Computed values

formula & system & functional & remark & Zn 2p binding energy relative to the average for zinc in the defect-free film [eV] \\
\hline
amorphous InGaZnO4 & Zn atom (with a share of the trapped electrons; neighbours O at 1.97, 1.98 and 2.09 Å; nearest metal In at 2.58 Å; 1.84 Å from the defect) at an O vacancy (charge 0; the missing O was bonded to 2 In and 2 Zn; nearest metals In at 1.7 Å, Zn at 1.8 Å, In at 2.4 Å, Ga at 3.0 Å and Zn at 3.5 Å) & HSE06 ΔSCF on r²SCAN geometries & not checked against measurements; a learned potential made the glass; includes a lasting rearrangement of the glass & -0.46 \\
amorphous In-Zn-O with In:Zn = 1:3 & Zn atom (neighbours O at 1.96, 1.96 and 2.08 Å; H at 1.67 Å; nearest metal Zn at 2.76 Å; 1.67 Å from the defect) at an O vacancy holding two H (charge +2; as one H on metal and a hydroxyl; the missing O was bonded to 1 In and 3 Zn; nearest metals Zn at 2.0 Å, Zn at 2.3 Å, Zn at 2.4 Å, In at 2.4 Å and Zn at 3.2 Å) & r²SCAN ΔSCF & not checked against measurements; a learned potential made the glass; without the cell's charged background, about 0.2 eV higher per unit of positive charge & 0.46 \\